Computed values

- monoclinic Mn₂Sn₃O₈ [C2/m, No. 12]: r2SCAN+U shear modulus of elasticity 44 GPa, Young's modulus of elasticity 119 GPa